First-principles data

We ran DFT (r2SCAN) on Fe2Pt9In (space group P4/mmm) and found that its rigidity modulus is 81.5 GPa, its elastic modulus is 219 GPa, its Poisson ratio (ν) is 0.35, its ρ<sub>calc</sub> is 18.1 g/cm^3, its modulus of hydrostatic compression is 237 GPa and its universal elastic anisotropy index is 0.28.
We ran r²SCAN+rVV10 on Bi<sub>5</sub>InSr<sub>2</sub> (space group I4/mmm, no. 139) and found that its imaginary part of the interband dielectric function at 0.5 eV is 89, its imaginary part of the interband dielectric function at 0.75 eV is 75, its imaginary part of the interband dielectric function at 1 eV is 55, its imaginary part of the interband dielectric function at 1.25 eV is 37, its imaginary part of the interband dielectric function at 1.5 eV is 30 and its imaginary part of the interband dielectric function at 2 eV is 15.
When Al<sub>16</sub>Co<sub>7</sub>Sc<sub>6</sub> (space group Fm-3m, no. 225) is calculated with DFT (r2SCAN), the enthalpy of formation is -0.54 eV/atom.
We ran r²SCAN shifted to the HSE06 gap on MnS<sub>8</sub>V<sub>4</sub> (space group C2/m, no. 12) and found that its long-wavelength index of refraction is 3.83, its high-frequency dielectric constant is 14.7, its refractive index at a wavelength of 589 nm is 3.58, its long-wavelength refractive-index anisotropy is 0.655, its birefringence at 589 nm is 0.886 and its energy at which direct absorption first reaches 1 per micrometre is 1.11 eV.
We ran DFT (r2SCAN) on Zr2GeC MAX phase (space group P63/mmc) and found that its unscreened free-carrier plasma energy ħω_p is 4.66 eV, its lowest bare plasma energy over all polarisations is 4.12 eV, its lowest plasmon energy is 18.78 eV, its fraction of incident sunlight absorbed by an opaque specimen is 46 %, its daylight transmittance of a 10 nm film is 23 % and its width of the hyperbolic frequency range is 0.00 eV.
We ran DFT (r2SCAN) on praseodymium disilicide (space group I4<sub>1</sub>/amd, no. 141) and found that its EFG V<sub>zz</sub> (Si) is -2.71 ×10²¹ V/m² and its electric field gradient asymmetry η at the silicon nucleus is 0.90.
When CrMn<sub>4</sub>O<sub>8</sub> (space group C2/m, no. 12) is calculated with r²SCAN+U, the electron band mass is 1.00 m0.
We ran DFT (r2SCAN) on titanium diarsenide (space group Pnnm, no. 58) and found that its plasma energy is 1.70 eV, its v<sub>F</sub>,rms is 3.40 ×10⁵ m/s, its product of electrical resistivity ρ and carrier mean free path λ is 62.7 ×10⁻¹⁶ Ω m², its ω<sub>p</sub>,min is 1.19 eV, its largest intraband plasma frequency is 2.14 eV and its ρλ product along the best axis is 43.3 ×10⁻¹⁶ Ω m².
When La2Pt3GaGe4 (space group P-4m2) is calculated with DFT (r2SCAN), the shortest Pt–Ge bond length is 2.48 Å, the shortest Ga–Ge bond length is 2.60 Å and the shortest La–Ge bond length is 3.32 Å.
We ran DFT (r2SCAN) on EuTl<sub>2</sub> (space group P6<sub>3</sub>/mmc, no. 194) and found that its ε′(633 nm) is -5.2 and its Im(ε) at 633 nm is 38.
When Ti<sub>2</sub>W<sub>7</sub> (space group P-3m1, no. 164) is calculated with DFT (r2SCAN), the second-order elastic constant C<sub>11</sub> is 373 GPa, the second-order elastic constant C<sub>12</sub> is 217 GPa, the second-order elastic constant C<sub>13</sub> is 197 GPa, the second-order elastic constant C<sub>33</sub> is 420 GPa, the second-order elastic constant C<sub>44</sub> is 100 GPa and the second-order elastic constant C<sub>14</sub> is -16.0 GPa.
We ran DFT (r2SCAN) on Ga<sub>2</sub>Ir<sub>4</sub>La<sub>3</sub> (space group C2/m, no. 12) and found that its C<sub>abs</sub>/V of a small sphere in water (400–700 nm) is 14 μm²/μm³ and its C<sub>abs</sub>/V of a small sphere in water (700–1350 nm) is 5.0 μm²/μm³.
We ran DFT (r2SCAN) on the Mössbauer signal from 121Sb nuclei in CrSb<sub>2</sub>Zr<sub>6</sub> (space group P-62m, no. 189) and found that its chemical isomer shift of antimony with respect to InSb is 2.12 mm/s, its Mössbauer quadrupole coupling of antimony is -0.90 mm/s, its EFG V<sub>zz</sub> (Sb) is 2.06 ×10²¹ V/m² and its electric field gradient asymmetry η at the antimony nucleus is 0.08.
We ran hybrid DFT (HSE06) on HoAgS2 (space group P41212) (remark: 4f levels left out) and found that its computed band-gap energy is 2.62 eV.
When EuGe<sub>3</sub>Pt (space group I4mm, no. 107) is calculated with DFT (r2SCAN), the per-atom electron population of the occupied Eu(5d) states is 1.7, the E<sub>F</sub>-referenced center of mass of the occupied Eu 5d partial DOS is -3.97 eV, the per-atom electron population of the occupied Eu(4f) states is 6.8, the E<sub>F</sub>-referenced center of mass of the occupied Eu 4f partial DOS is -0.46 eV, the per-atom electron population of the occupied Pt(5d) states is 8.9 and the E<sub>F</sub>-referenced center of mass of the occupied Pt 5d partial DOS is -4.30 eV.
When Fe<sub>10</sub>LaSi<sub>2</sub> (space group Immm, no. 71) is calculated with DFT (r2SCAN), the density of electronic states at ε<sub>F</sub> is 0.58 per eV per atom.
When vanadium phosphide (space group Pnma, no. 62) is calculated with DFT (r2SCAN), the V 3d partial density of states at the Fermi level per eV per V atom is 0.61 and the P 3p partial density of states at the Fermi level per eV per P atom is 0.074.
When HoCrO4F (space group C2/m) is calculated with DFT (r2SCAN) (remark: 4f levels left out), the hull distance is 0.0 meV atom⁻¹ and the ρ<sub>calc</sub> is 4.85 g/cm^3.
We ran DFT (r2SCAN) on CuF<sub>6</sub>Rb<sub>2</sub>Rh (space group Fm-3m, no. 225) and found that its enthalpy of formation is -2.27 eV/atom.
We ran r²SCAN+U on PuTiF6 (space group P-1) and found that its opposite-spin valence band edge below the VBM is 4.61 eV and its E<sub>CBM</sub>(opposite spin) − E<sub>CBM</sub> is 0.98 eV.
We ran DFT (r2SCAN) on GdRh3B (space group Pm-3m) and found that its enthalpy of formation is -0.79 eV/atom.
When Ba5SrLa2Fe4O15 (space group Cc) is calculated with r²SCAN+U, the hull distance is 0.0 meV atom⁻¹ and the ρ<sub>calc</sub> is 5.88 g/cm^3.
We ran DFT (r2SCAN) on HfNi<sub>12</sub>Zn<sub>3</sub> (space group P4/mmm, no. 123) and found that its bulk resistivity times mean free path along the axis where the product is largest is 30.0 ×10⁻¹⁶ Ω m² and its spin polarization P of the electric current is 11 %.
When Al<sub>4</sub>Ga<sub>3</sub>Sr<sub>2</sub>Zn (space group P-4m2, no. 115) is calculated with DFT (r2SCAN), the mean net atomic charge of Sr from Bader analysis is 1.34 e, the mean net atomic charge of Zn from Bader analysis is -0.83 e, the mean net atomic charge of Ga from Bader analysis is -1.76 e and the mean net atomic charge of Al from Bader analysis is 0.86 e.
When CrMn<sub>3</sub>O<sub>24</sub>P<sub>6</sub> (space group R3, no. 146) is calculated with r²SCAN+U, the ∂E<sub>g</sub>/∂p is 15.7 meV/GPa, the computed dE_g/d ln V is -1.18 eV, the computed derivative of the smallest direct gap with respect to ln V is -1.21 eV, the logarithmic derivative of the magnetic moment with respect to volume is 0.39 and the modulus of hydrostatic compression is 75.0 GPa.
When the 121Sb Mössbauer spectrum of NaSb(SO4)2 (space group C2/m) is calculated with DFT (r2SCAN), the chemical isomer shift of antimony with respect to InSb is -12.92 mm/s, the Mössbauer quadrupole coupling of antimony is -1.07 mm/s, the EFG V<sub>zz</sub> (Sb) is 2.44 ×10²¹ V/m² and the electric field gradient asymmetry η at the antimony nucleus is 0.28.
We ran DFT (r2SCAN) on AuSrZn<sub>11</sub> (space group C2/m, no. 12) and found that its average Bader volume per Sr atom is 18.1 Å3, its average Bader volume per Au atom is 22.3 Å3 and its average Bader volume per Zn atom is 15.6 Å3.
When Ir<sub>3</sub>Se<sub>8</sub> (space group R-3, no. 148) is calculated with DFT (r2SCAN), the ε′(633 nm) is 20 and the Im(ε) at 633 nm is 9.7.
We ran DFT (r2SCAN) on AlMgPd<sub>2</sub> (space group Fm-3m, no. 225) and found that its enthalpy of formation is -0.83 eV/atom.
When Bi<sub>5</sub>Ga<sub>2</sub>In<sub>5</sub> (space group C2/m, no. 12) is calculated with r²SCAN+rVV10, the unscreened free-carrier plasma energy ħω_p is 5.25 eV, the lowest bare plasma energy over all polarisations is 3.46 eV, the lowest plasmon energy is 12.32 eV, the LSPR quality factor −ε′/ε″ (λ = 633 nm) is 0.93, the fraction of incident sunlight absorbed by an opaque specimen is 23 % and the daylight transmittance of a 10 nm film is 17 %.
When HfPtZn<sub>11</sub> (space group C2/m, no. 12) is calculated with DFT (r2SCAN), the plasma energy is 4.93 eV, the v<sub>F</sub>,rms is 7.20 ×10⁵ m/s, the product of electrical resistivity ρ and carrier mean free path λ is 15.5 ×10⁻¹⁶ Ω m², the ω<sub>p</sub>,min is 4.34 eV, the largest intraband plasma frequency is 5.70 eV and the ρλ product along the best axis is 12.0 ×10⁻¹⁶ Ω m².
We ran r²SCAN + spin-orbit coupling on Ta4Fe3 (space group P6/mmm) and found that its iron orbital moment m<sub>orb</sub> for S ∥ c is 0.042 Bohr magnetons and its orbital moment μ<sub>L</sub> of Fe for spins parallel to the a axis is 0.073 Bohr magnetons.